DFT results

Ba2 F2 Te2 Zn1 (space group P-4m2), applied [001]–[100] shear of +3.38% / HISS / computed Eg (direct) 2.700 eV
Er1 Nb1 Si1 (space group P4/nmm) / HSE06 hybrid DFT (remark: doubtful: the run may have ended in a false, metastable or unconverged electronic or spin state) / volume 21.5 A^3/atom
HfSe2IBr (space group C2) / HSE06+D3(BJ) / computed bandgap 1.93 eV
TaZr3C4 (space group Pm-3m) / r2SCAN-L / formation energy -0.95 eV/atom
S2 Se2 Ti1 W1 (space group Cm) / rVV10 / volume 20.4 A^3/atom
Cr5 Ga2 Hf1 (space group P-4m2) / DFT (PBEsol) / lowest optical phonon frequency at Γ (imaginary shown as negative) 118.7 cm-1
C1 Si1 (space group P3m1), uniaxial strain ε = +1.5% along [11-20] / AM05 / computed Eg (direct) 2.718 eV [experiment: unstrained C1 Si1 (3C, F-43m): smallest direct gap = 6.0 eV (298 K)]
Mg1 N1 Sc3 (space group Pm-3m) / DFT (PBEsol) / density of states within about 0.2 eV of the Fermi energy 1.160 states/eV per atom
Bi1 La1 Rb2 S4 (space group P2/m) / DFT (PBEsol) / conduction-band effective mass 0.40 mₑ
Ba1 Ga3 Rh1 (space group I4mm) / LAK / volume 22.8 A^3/atom
B1 Ga3 N2 P2 (space group P-4m2) / rev-vdW-DF2 / elastic tensor component C44 100.7 GPa / Voigt-Reuss-Hill Poisson ratio ν_VRH 0.240 / empirically predicted hardness HV 12.84 GPa / speed of sound (longitudinal, polycrystalline) 7.298 km s⁻¹ / polycrystalline transverse sound velocity 4.269 km s⁻¹ / ΘD (elastic) 587.8 K
BeZn2CdSeTe3 (space group Pm) / DFT (PBEsol) (remark: doubtful) / total (electronic + ionic) dielectric constant 10.9